With DFT-r2SCAN, we obtain for yttrium zirconium nitride (Y3ZrN4) [Cmmm] a phonon-limited resistivity along the most conductive direction at 300 K of 16.22 μΩ-cm.

With DFT-r2SCAN, we obtain for BaCuGa intermetallic [P6_3/mmc] (spin-orbit: if heavy) a phonon-limited resistivity along the most conductive direction at 300 K of 37.04 μΩ-cm, a resistivity anisotropy ρ_max/ρ_min of 2.24, an electrical resistivity due to phonon scattering at 77 K in the Ziman approximation, using r2SCAN with any correction for spin-orbit interaction of 9.69 μΩ-cm, a temperature coefficient of the phonon-limited resistivity at 300 K (r2SCAN, with any spin-orbit correction) of 0.343 % per K, a r2SCAN Drude scattering time τ of electrons at 300 K, including any SOC correction of 5.6 fs and a ħω_p (r2SCAN, incl. any SOC correction) of 4.39 eV.

With DFT-PBEsol, we obtain for barium palladium phosphide (BaPd2P2) [I4/mmm] a phonon-limited resistivity along the most conductive direction at 300 K of 21.33 μΩ-cm, a resistivity anisotropy ρ_max/ρ_min of 2.20, a phonon-limited electrical resistivity at 77 K from the Ziman formula of 6.89 μΩ-cm, a phonon-limited temperature coefficient of resistivity α (300 K) of 0.349 % per K, an electron momentum relaxation time at 300 K (Drude model) of 6.5 fs and a Drude plasma frequency ωp from PBEsol of 4.72 eV.

With DFT-r2SCAN, we obtain for Sm3Cu4Ge4 [Immm] a phonon-limited resistivity along the most conductive direction at 300 K of 16.10 μΩ-cm.

With DFT-PBEsol, we obtain for Ti2AlN [P63/mmc] a phonon-limited resistivity along the most conductive direction at 300 K of 16.30 μΩ-cm, a resistivity anisotropy ρ_max/ρ_min of 1.36, a phonon-limited electrical resistivity at 77 K from the Ziman formula of 0.98 μΩ-cm, a phonon-limited temperature coefficient of resistivity α (300 K) of 0.456 % per K, an electron momentum relaxation time at 300 K (Drude model) of 19.3 fs and a Drude plasma frequency ωp from PBEsol of 3.77 eV.

With DFT-r2SCAN, we obtain for barium niobium oxide (Ba2Nb5O9) [P4/mmm] (spin-orbit: if heavy) a phonon-limited resistivity along the most conductive direction at 300 K of 17.16 μΩ-cm, a resistivity anisotropy ρ_max/ρ_min of 6.37, an electrical resistivity due to phonon scattering at 77 K in the Ziman approximation, using r2SCAN with any correction for spin-orbit interaction of 1.65 μΩ-cm, a temperature coefficient of the phonon-limited resistivity at 300 K (r2SCAN, with any spin-orbit correction) of 0.451 % per K, a r2SCAN Drude scattering time τ of electrons at 300 K, including any SOC correction of 21.7 fs and a ħω_p (r2SCAN, incl. any SOC correction) of 3.08 eV.

Calculations on titanium gallium carbide (Ti3GaC) [Cmcm] with DFT-r2SCAN yield a phonon-limited resistivity along the most conductive direction at 300 K of 16.48 μΩ-cm.

With DFT-r2SCAN, we obtain for Y2RuCd intermetallic [P4/mmm] a phonon-limited resistivity along the most conductive direction at 300 K of 15.17 μΩ-cm.

With DFT-r2SCAN, we obtain for scandium germanide (ScGe2) [Cmcm] a phonon-limited resistivity along the most conductive direction at 300 K of 13.58 μΩ-cm.

With DFT-PBEsol, we obtain for Sc5SeS5 [C2/m] a phonon-limited resistivity along the most conductive direction at 300 K of 22.97 μΩ-cm, a resistivity anisotropy ρ_max/ρ_min of 1.65, a phonon-limited electrical resistivity at 77 K from the Ziman formula of 3.13 μΩ-cm, a phonon-limited temperature coefficient of resistivity α (300 K) of 0.383 % per K, an electron momentum relaxation time at 300 K (Drude model) of 10.2 fs and a Drude plasma frequency ωp from PBEsol of 4.17 eV.

Calculations on NaTl-type GaLi with DFT-PBEsol yield a phonon-limited resistivity along the most conductive direction at 300 K of 37.82 μΩ-cm, a resistivity anisotropy ρ_max/ρ_min of 1.00, a phonon-limited electrical resistivity at 77 K from the Ziman formula of 6.38 μΩ-cm, a phonon-limited temperature coefficient of resistivity α (300 K) of 0.362 % per K, an electron momentum relaxation time at 300 K (Drude model) of 15.7 fs and a Drude plasma frequency ωp from PBEsol of 2.87 eV.

Calculations on titanium lead silicide (Ti2PbSi3) [Pmmn] with DFT-PBEsol yield a phonon-limited resistivity along the most conductive direction at 300 K of 32.04 μΩ-cm, a resistivity anisotropy ρ_max/ρ_min of 3.07, a phonon-limited electrical resistivity at 77 K from the Ziman formula of 5.07 μΩ-cm, a phonon-limited temperature coefficient of resistivity α (300 K) of 0.392 % per K, an electron momentum relaxation time at 300 K (Drude model) of 17.0 fs and a Drude plasma frequency ωp from PBEsol of 2.61 eV.

With DFT-r2SCAN, we obtain for hafnium vanadium silicide (HfVSi) [P4/nmm] a phonon-limited resistivity along the most conductive direction at 300 K of 12.32 μΩ-cm.

With DFT-r2SCAN, we obtain for Nd2MgGe2 [P4/mbm] a phonon-limited resistivity along the most conductive direction at 300 K of 43.77 μΩ-cm.

Calculations on Sc12Ni5Al intermetallic [Immm] with DFT-PBEsol yield a phonon-limited resistivity along the most conductive direction at 300 K of 132.92 μΩ-cm, a resistivity anisotropy ρ_max/ρ_min of 1.79, a phonon-limited electrical resistivity at 77 K from the Ziman formula of 28.83 μΩ-cm, a phonon-limited temperature coefficient of resistivity α (300 K) of 0.359 % per K, an electron momentum relaxation time at 300 K (Drude model) of 8.1 fs and a Drude plasma frequency ωp from PBEsol of 1.86 eV.

With DFT-PBEsol, we obtain for lanthanum palladium germanide (La3Pd4Ge4) [Immm] a phonon-limited resistivity along the most conductive direction at 300 K of 69.10 μΩ-cm, a resistivity anisotropy ρ_max/ρ_min of 1.76, a phonon-limited electrical resistivity at 77 K from the Ziman formula of 18.85 μΩ-cm, a phonon-limited temperature coefficient of resistivity α (300 K) of 0.343 % per K, an electron momentum relaxation time at 300 K (Drude model) of 4.6 fs and a Drude plasma frequency ωp from PBEsol of 3.51 eV.